{"formula": "Ga3Se4", "sg": "P2/m", "xc": "r²SCAN+rVV10", "formation energy [eV per atom]": -0.7}